Q: What does r2SCAN+rVV10 give for Sc-doped m-ZrO$_2$ (P21/c), 6.25 cat% Sc, with 1.56% compensating O vacancies (clamped to the polar phase's (111) plane at 0% biaxial strain, in its own lowest orientation, one quasi-random Zr30Sc2O63 cell) (remark: the monoclinic phase is strongly distorted)?
A: The mean net Bader charge of Sc is 2.12 e, the mean net Bader charge of Zr is 2.69 e and the mean net Bader charge of O is -1.35 e.

Q: What does r2SCAN+rVV10 give for Sc-doped m-Hf$_{0.5}$Zr$_{0.5}$O$_2$ (P21/c), 6.25 cat% Sc, with 1.56% compensating O vacancies (clamped to the polar phase's (001) plane at -2% biaxial strain, in its own lowest orientation, one quasi-random Hf15Zr15Sc2O63 cell)?
A: The mean net Bader charge of Sc is 2.10 e, the mean net Bader charge of Hf is 2.71 e, the mean net Bader charge of Zr is 2.67 e and the mean net Bader charge of O is -1.35 e.